First-principles data

At the ωB97X-D3(BJ) level, gaseous MoO2Cl2(py)⁻ (doublet, anion of: dichlorodioxo(pyridine)molybdenum) shows an integrated spin density on each O atom (Hirshfeld partitioning) of 0.06, an integrated spin density on each Cl atom (Hirshfeld partitioning) of 0.05 and a Hirshfeld spin population on the pyridine ligand of 0.04.
At the ωB97X-D3(BJ) level, gaseous MoO2Cl2(SMe2)⁻ (doublet, anion of: dichloro(dimethyl sulfide)dioxomolybdenum) shows an integrated spin density on each O atom (Hirshfeld partitioning) of 0.07, an integrated spin density on each Cl atom (Hirshfeld partitioning) of 0.05 and a Hirshfeld spin population on the dimethyl sulfide ligand of 0.02.